formula; space group; system; method; shear modulus [GPa]; Young's modulus [GPa]; experiment
MoPd8; I4/mmm; -; r2SCAN meta-GGA; 70; 187; -
cubic CsPbBr3; Pm-3m; -; r2SCAN meta-GGA; 9; 24; CsPbBr3 (Pnma): Young's modulus = 15.8 GPa
SiAs; R3m; -; r2SCAN meta-GGA; 21; 50; -
AgBC4N4; P-43m; -; r2SCAN meta-GGA; 3; 9; -
TaNiB2; Pnma; -; r2SCAN meta-GGA; 197; 486; -
Sr2PtAgSn2; Pmc2_1; -; r2SCAN meta-GGA; 28; 73; -
Na4ZnO3; Cc; -; r2SCAN+U; 20.8; 55.1; -
scheelite-type KRuO4; -; -; r2SCAN meta-GGA; 12; 31; -
ScV2O6; Cm; -; r2SCAN+U; 33; 80; -
AsS2; P2_1; -; r2SCAN+rVV10; 12; 30; -
Mg3(BO3)(OH)2F; Pm; -; r2SCAN meta-GGA; 65; 165; -
ScTiP; P4/nmm; no spin; r2SCAN meta-GGA; 76.6; 192; -